Computed values

Calculations on cubic strontium hafnate [#221] with DFT (PBE) yield a compression modulus of 163 GPa.
Calculations on Cd1 S2 Te1 Zn2 [#156] with PET-OMat-S (machine-learned potential) yield a compression modulus of 50 GPa.
Calculations on Co1 Cu5 Sn6 [#164] with PET-OMat-S (machine-learned potential) yield a compression modulus of 76 GPa.
Calculations on wurtzite cadmium selenide [#186] with MACE-MPA-0 (machine-learned potential) yield a compression modulus of 39 GPa. When it is measured, the bulk modulus is 53 GPa.
With EAM (force field), we obtain for FeNi2 [I4/mmm] a compression modulus of 153 GPa.
Calculations on ordered PbS0.5Se0.5 [#166] with PET-OMat-S (machine-learned potential) yield a compression modulus of 48 GPa.
Calculations on GeAl2Te4 [R-3m] with DFT-LDA yield a compression modulus of 39 GPa.
Calculations on C2 Hf1 Nb1 [#123] with DFT (PBE) yield a compression modulus of 271 GPa.